Computed values

BaZrO3 perovskite (1 Al replacing Zr, 1 H interstitial, 8-f.u. cell), most stable configuration found, fully relaxed, P1 symmetry, pseudocubic a ≤ b ≤ c, clamped single-domain values at 0 K by DFT (LDA) (remark: the same calculation in r2SCAN+rVV10 missed its lab check; a very soft mode makes the permittivity uncertain along one axis; functionals disagree on whether it's polar; the cell is polar, so this may be a frozen ferroelectric's response) → lowest principal value of the static dielectric constant κ 39.8, intermediate principal static relative permittivity 41.0, static relative permittivity ε_r (maximum principal value) 48.2
In/Nb-substituted CaTiO3 in the perovskite structure (1 Ti-site In and 1 Ti-site Nb per 8 f.u.), most stable configuration found, fully relaxed, P1 symmetry, pseudocubic a ≤ b ≤ c, clamped single-domain values at 0 K by r²SCAN+rVV10 with PBEsol's Born charges and ε∞ (remark: this method missed its lab check; the cell is polar, so this may be a frozen ferroelectric's response; r2SCAN+rVV10 overestimates undoped CaTiO3's permittivity) → lowest principal value of the static dielectric constant κ 82.0, intermediate principal static relative permittivity 147, static relative permittivity ε_r (maximum principal value) 224
rutile TiO2 supercell (16 formula units) with 2 Ga and 1 Mo substituting for Ti atoms, most favourable arrangement found, vanishing stress tensor, Fmm2, reference rutile axes a ≤ b, single domain at 0 K, mechanically clamped by DFT (LDA) (remark: the same calculation in r2SCAN+rVV10 missed its lab check; functionals disagree on whether it's polar; the cell is polar, so this may be a frozen ferroelectric's response; undoped rutile TiO2 comes out much too soft) → lowest principal value of the static dielectric constant κ 154, intermediate principal static relative permittivity 217, static relative permittivity ε_r (maximum principal value) 680
(101)-oriented TiO2/SnO2 superlattice in the rutile structure, 3/1 cation-layer stacking, stress-free P21/c structure, axes of ideal rutile, monodomain, clamped-cell response at 0 K by DFT (LDA) (remark: the same calculation in r2SCAN+rVV10 missed its lab check; the rutile cell can't hold a distortion that may lower it; functionals disagree on whether it's polar; undoped rutile TiO2 comes out much too soft) → lowest principal value of the static dielectric constant κ 41.6, intermediate principal static relative permittivity 85.9, static relative permittivity ε_r (maximum principal value) 146
perovskite superlattice with SrTiO3 and SrHfO3 layered parallel to the (001) plane, 1+3 cation planes per period, relaxed, P1c1, pseudocubic a ≤ b, single-domain at 0 K, no strain relaxation under field by DFT (LDA) (remark: not checked against measurements; the cell is polar, so this may be a frozen ferroelectric's response; omits the quantum motion that keeps real SrTiO3 non-polar) → lowest principal value of the static dielectric constant κ 29.7, intermediate principal static relative permittivity 30.5, static relative permittivity ε_r (maximum principal value) 40.9
rock-salt ZnO with 4 Be for Zn in 16 formula units, one quasi-random cell, stress-free, space group P1, pseudocubic axes a ≤ b ≤ c, single domain at 0 K and fixed strain by DFT (LDA) (remark: the same calculation in r2SCAN+rVV10 missed its lab check; the rock-salt cell is probably only metastable; the rock-salt cell is far from its ideal form; functionals give different forms of the rock-salt cell) → lowest principal value of the static dielectric constant κ 14.1, intermediate principal static relative permittivity 14.9, static relative permittivity ε_r (maximum principal value) 20.3
perovskite superlattice with SrTiO3 and SrHfO3 layered parallel to the (110) plane, 3/1 stacking of cation planes, stress-free, space group P21, pseudocubic axes a ≤ b, single domain, 0 K, fixed strain by DFT-PBEsol (remark: the same calculation in r2SCAN+rVV10 missed its lab check; the cell is polar, so this may be a frozen ferroelectric's response; omits the quantum motion that keeps real SrTiO3 non-polar) → lowest principal value of the static dielectric constant κ 40.0, intermediate principal static relative permittivity 85.3, static relative permittivity ε_r (maximum principal value) 144
Ruddlesden-Popper-type Sr5Ti4O13 with tin substituting for 2 of the titanium atoms in 2 formula units, lowest arrangement found, stress-free, space group Aea2, the ideal Ruddlesden-Popper cell's axes a ≤ b, single domain at 0 K and fixed strain by r²SCAN+rVV10 with PBEsol's Born charges and ε∞ (remark: this method missed its lab check; a very soft mode makes the permittivity uncertain along one axis; functionals disagree over twofold along one direction; functionals disagree on whether it's polar; its symmetry isn't settled) → lowest principal value of the static dielectric constant κ 26.7, intermediate principal static relative permittivity 1660, static relative permittivity ε_r (maximum principal value) 2270